DFT results

YPtAs (space group P6<sub>3</sub>/mmc), neutral arsenic self-interstitial, 36-atom cell, from the pure elements by r2SCAN+SOC (remark: doubtful: it includes the strain energy of another functional's geometry) => defect formation energy 1.54 eV
Ti<sub>3</sub>Ta<sub>3</sub>C<sub>4</sub>Si<sub>2</sub> (space group P-3m1), neutral carbon self-interstitial, 48-atom cell, from the pure elements by r2SCAN-L (remark: doubtful: it includes the strain energy of another functional's geometry) => defect formation energy 0.38 eV
Ti<sub>8</sub>AlC<sub>4</sub> (space group C2/m), neutral antisite aluminum on the carbon sublattice, 26-atom cell, from the pure elements by GGA-PBEsol (remark: doubtful: it relaxed to a cell whose proportions differ from the given one's by over 8%) => defect formation energy 5.30 eV
Ba<sub>2</sub>LaNbO<sub>6</sub> (space group P2<sub>1</sub>/c), neutral antisite niobium on the lanthanum sublattice, 40-atom cell, from the pure elements by r2SCAN+rVV10 (remark: doubtful: it includes the strain energy of another functional's geometry) => defect formation energy 3.21 eV